According to HSE, As1 In1 S3 (Pnma, orthorhombic) has a calculated min. direct gap of 1.72 eV and a calculated E_gap with SO coupling of 1.65 eV.

According to HSE, NiS2 (nickel disulfide) (Pnnm, orthorhombic) has a calculated min. direct gap of 2.06 eV.